Simulation summary

Cd₂ZnTe₃ (#9) by HSE06 → calculated widest DOS gap near the Fermi level EF 1.672 eV, calculated E_LUMO − E_HOMO 1.672 eV